Calculated properties

Formula & Space group & Case & Theory & Mean phonon thermal conductivity κ$_{ph}$ at 300 K from the Peierls-Boltzmann equation with a learned interatomic potential [W/mK] & MLIP-BTE lattice thermal conductivity κ$_L$ in the best-conducting direction at 300 K [W/mK] & Lowest directional lattice thermal conductivity at 300 K from the Boltzmann transport equation with a machine-learning interatomic potential [W/mK] & MLIP-based Boltzmann-transport lattice thermal conductivity anisotropy (highest/lowest direction) at 300 K & Tr(κ$_L$)/3 of the isotope-pure crystal at 300 K from the phonon Boltzmann equation with an ML interatomic potential [W/mK] & Mean ratio of phonon linewidth to phonon frequency at 300 K from the Boltzmann equation with MLIP force constants [%] \\
\hline
La$_2$CeO$_5$ & Pnma, #62 & temperature: 300 & Boltzmann equation in PET-OMat, on a structure that the potential relaxed and DFT didn't & 2.76 & 3.66 & 2.19 & 1.67 & 2.76 & 3.9 \\
K$_2$Tl$_2$Al$_3$F$_{13}$ & P2$_1$/m, #11 & temperature: 300 & Boltzmann equation in PET-MAD, on a structure that the potential relaxed and DFT didn't & 1.02 & 2.22 & 0.29 & 7.53 & 1.02 & 7.0 \\
Rb$_3$LiBe$_4$As$_4$ & Cm, #8 & temperature: 300 & Boltzmann equation in PET-MAD, on a structure that the potential relaxed and DFT didn't & 1.32 & 3.14 & 0.33 & 9.50 & 1.33 & 4.1 \\
LaYO$_3$ (lanthanum yttrium oxide) & R3c, #161 & temperature: 300 & Boltzmann equation in PET-MAD, on a structure that the potential relaxed and DFT didn't & 6.98 & 7.30 & 6.33 & 1.15 & 6.98 & 2.4 \\
BaAl2Te4 & P4/nbm & temperature: 300 & Boltzmann equation in PET-MAD (on a structure that the potential relaxed and DFT didn't) & 1.70 & 2.70 & 1.30 & 2.15 & 1.80 & 1.3 \\
Cs$_2$PdBr$_3$Cl & Amm2, #38 & temperature: 300 & Boltzmann equation in PET-MAD, on a structure that the potential relaxed and DFT didn't & 0.39 & 0.43 & 0.34 & 1.28 & 0.39 & 7.7 \\
Sr$_3$ThAs$_2$Te$_2$ & R$\bar{3}$m, #166 & temperature: 300 & Boltzmann equation in PET-MAD, on a structure that the potential relaxed and DFT didn't & 3.37 & 3.60 & 2.91 & 1.24 & 3.39 & 1.0 \\